rev-vdW-DF2 predicts that the dissociation of adsorbed Al(CH$_{3}$) into adsorbed Al and CH$_{3}$ on the Mo(321) surface (remark: this method missed its lab check) has an activation energy from the adsorbed reactant of 0.11 eV.
r2SCAN+rVV10//rev-vdW-DF2 predicts that the reaction TiBr4* → TiBr3* + Br* on Si-terminated C54-TiSi2(111) precovered with 8.8 Br per nm² (1.36 nm² cell) (remark: the same calculation in rev-vdW-DF2 missed its lab check on clean surfaces' barriers; the surface itself rearranges; it may split as it lands; the layer has a lower arrangement that the search missed; the barrier may be too high, as the path starts above the reactants' lowest state; the layer rearranges into a higher form than its reference, and a lower one may exist; the search may have missed a lower arrangement of the layer; may include a further rebuilding of the surface; the layer is metastable; DFT didn't follow the whole path) has an activation energy from the adsorbed reactant of 2.80 eV.
optB88-vdW//rev-vdW-DF2 predicts that the reaction cyclo[CH(SiCl)CHCHCHCH]* → (Cp)* + SiCl* on Ni/Si-terminated NiSi(010) (axes b < a < c) (remark: the same calculation in rev-vdW-DF2 missed its lab check) has an activation energy from the adsorbed reactant of 0.66 eV.
r2SCAN+rVV10//rev-vdW-DF2 gives the surface reaction SiH$_{2}$F* → SiH$_{2}$* + F* on the Ni-terminated δ-Ni$_{2}$Si(100) surface (axes b < a < c) (remark: the same calculation in rev-vdW-DF2 missed its lab check) an activation energy from the adsorbed reactant of 1.38 eV.
optB88-vdW//rev-vdW-DF2 gives the reaction Me-amd* → CH3NC(CH2)NCH3* + H* on Si-terminated CoSi2(111) (Me-amd: N,N'-dimethylacetamidinate) (remark: the same calculation in rev-vdW-DF2 missed its lab check) an activation energy from the adsorbed reactant of 0.95 eV.
RPBE//rev-vdW-DF2 predicts that dissociation of adsorbed CH$_{3}$NH$_{2}$ into CH$_{2}$NH$_{2}$* and H* on Si-terminated TaSi$_{2}$(10$\bar{1}$2) has an activation energy from the adsorbed reactant of 1.65 eV and an E$_{TS}$ relative to the gas-phase reactant of 1.23 eV.
rev-vdW-DF2 predicts that the reaction CH3CH2CH2* → CH3CHCH2* + H* on Co(0001) (remark: this method missed its lab check) has an activation energy from the adsorbed reactant of 0.15 eV.
optB88-vdW//rev-vdW-DF2 gives the elementary step Ti(NH$_{2}$)F* → TiF* + NH$_{2}$* on TiN(100) with mixed N/Ti termination (remark: the same calculation in rev-vdW-DF2 missed its lab check; the saddle is mainly another motion than the bond's breaking; the top lies below the separated reactants or products) an activation energy from the adsorbed reactant of 1.89 eV.
rev-vdW-DF2 predicts that CCHCHCHCC(a) → CHCHCHC(a) + C2(a) at the Si-terminated WSi$_{2}$(112) surface, tetragonal polymorph (remark: this method missed its lab check) has an activation energy from the adsorbed reactant of 1.79 eV.
RPBE//rev-vdW-DF2 gives the reaction SiICH3* → CH3* + SiI* on Si-terminated NbSi2(10-12) (remark: the surface itself rearranges) an activation energy from the adsorbed reactant of 1.11 eV.
rev-vdW-DF2 gives dissociation of adsorbed MoOCl$_{3}$ into MoOCl$_{2}$* and Cl* on Si-terminated Mo$_{3}$Si(110) (remark: this method missed its lab check) an activation energy from the adsorbed reactant of 0.14 eV and an E$_{TS}$ relative to the gas-phase reactant of -3.10 eV.
r2SCAN+rVV10//rev-vdW-DF2 predicts that the reaction Ru(dmbd)(CO)2* → Ru(dmbd)(CO)* + CO* on Ru(0001) (dmbd: 2,3-dimethylbutadiene) (remark: the same calculation in rev-vdW-DF2 missed its lab check) has an activation energy from the adsorbed reactant of 0.50 eV.